Computed values

bare CoSi2(111), ending in a Si-Co-Si trilayer, intact adsorbed TiI4, coverage 0.91 per nm² by r2SCAN on r2SCAN+rVV10 geometries (remark: partly dissociated, with a bond stretched by over 18%; at best metastable, as a reacted form is lower) => work function after adsorption 4.85 eV
bare (110)-oriented molybdenum surface, adsorbed product of the step B2H6 → H* + B2H5* (B2H6 dissociates at its B-H bond), θ = 0.89 nm⁻² by r2SCAN on r2SCAN+rVV10 geometries (remark: the product may have lower forms) => work function after adsorption 4.67 eV
bare (111)-oriented platinum surface, reacted XeF2 (split into Xe (on Pt) and 2 × F (on Pt)), θ = 0.94 nm⁻² by r2SCAN on r2SCAN+rVV10 geometries (remark: other products may be lower) => work function after adsorption 6.07 eV
bare (111)-oriented iridium surface, intact adsorbed SiH3, θ = 0.98 nm⁻² by r2SCAN on r2SCAN+rVV10 geometries (remark: at best metastable, as a reacted form is lower) => work function after adsorption 5.64 eV
bare (111)-oriented aluminum surface, adsorbed product of the step SiH2Cl* → SiH2* + Cl* (earlier: SiH2Cl2 dissociates at its bond to Cl), θ = 0.91 nm⁻² by r2SCAN on r2SCAN+rVV10 geometries (remark: the product may have lower forms) => work function after adsorption 4.81 eV
bare (0001)-oriented cobalt surface, intact adsorbed OH, θ = 1.19 nm⁻² by r2SCAN on r2SCAN+rVV10 geometries => work function after adsorption 4.46 eV
bare, unpassivated (100) TiN, adsorbed product of the step AlMe2Cl → AlMeCl* + Me*, θ = 0.86 nm⁻² by r2SCAN on r2SCAN+rVV10 geometries (remark: the program warned about the relaxation's electronic state; the product may have lower forms) => work function after adsorption 3.65 eV
bare Cu(111), intact adsorbed C2H5, coverage 1.14 per nm² by r2SCAN on r2SCAN+rVV10 geometries => work function after adsorption 4.36 eV
bare θ-TaN(0001), ending in Ta, reacted SiMe3(NMe2) (split into C4H12NSi (on Ta), CH2 (on Ta) and H (on Ta)), coverage 1.12 per nm² by r2SCAN on r2SCAN+rVV10 geometries (remark: the surface is metastable, as it has a lower form; other products may be lower) => work function after adsorption 3.54 eV